When LaCu4In (Cmmm) is calculated with r2SCAN, the V/N is 17.4 A^3/atom. When KSiO2H (Cmcm) is calculated with mBJ, the electron effective mass is 1.46 m_e. When MgAlAsSe (R3m) is calculated with PET-OMat-S (machine-learned potential) (remark: without LO-TO splitting), the maximum zone-center phonon frequency (no LO-TO splitting) is 332 cm^-1. We ran rMS-RPBEl on ZnCuHf2O6 (R3) and found that its DOS near EF (about ±0.2 eV) is 0.440 states/eV per atom, its degree of spin polarisation around EF is -100 % and its maximum site-projected spin moment is 0.669 μ_B. We ran PBEsol on Sr4MgO5 (I4/m) and found that its Debye temperature from elastic constants is 470.1 K. When ordered ZnS0.25Se0.75 (Pmn21) is calculated with HSE06, the calculated lowest direct bandgap is 2.694 eV. We ran PBEsol on Nb2TaVGe2 (Immm) and found that its V/N is 15.9 A^3/atom. When Rh2Pt3Cu2 (R3m) (at 8 gigapascals) is calculated with rMS-RPBEl, the calculated band-gap energy is 0.00 eV. We ran PBEsol on CsCuSe (P63/mmc) and found that its V/N is 27.4 A^3/atom. When FeSbTe (P21/c) (+2.25% uniaxial deformation along [100]) is calculated with revPBE0, the calculated band-gap energy is 1.33 eV. When a sheet of GeSeTe is calculated with vdW-DF-cx (remark: without LO-TO splitting), the maximum zone-center phonon frequency (no LO-TO splitting) is 251 cm^-1. We ran r2SCAN on Ca2IrZnO6 (R3) and found that its formation enthalpy is -1.99 eV/atom. We ran rev-vdW-DF2 on AgC4N3 (Ima2) (at 6 gigapascals) (remark: doubtful) and found that its harmonic average of the effective mass of holes over crystal directions is 1.695 m_e. When Ca2Pt2Al (Immm) (+0.75% uniaxial deformation along [001]) is calculated with LDA, the DOS near EF (about ±0.2 eV) is 0.420 states/eV per atom. When CaFeSb2O6 (R3) is calculated with HSE06 (remark: doubtful: the cell isn't fully relaxed), the V/N is 13.8 A^3/atom. We ran r2SCAN on CuNi4In (P-6m2) and found that its DOS near EF (about ±0.2 eV) is 0.779 states/eV per atom.